Simulation summary

According to r2SCAN ΔSCF on r2SCAN+rVV10 geometries, a surface Cu atom (bonded to 2 O, and to Cl of the adsorbate; 0.5 Å below the adsorbate-free surface's top heavy atom) beside reacted Si2Cl6 (split into Cl4Si2 (on Cu and O) and 2 × Cl (on Cu)) on bare (111) face of Cu2O (coverage 0.81 per nm²) (remark: its lab check passed, but had no case like this; another termination may be more stable; the surface is metastable, as it has a lower form; other products may be lower; less sure, as electrons probably drifted into a level that the hole pulls down; less sure for a transition metal in a compound) has a XPS chemical shift of Cu 2p3/2 from the substrate component of -0.49 eV and a final-state relaxation term in BE(Cu 2p3/2) − BE(substrate Cu 2p3/2) of 0.08 eV.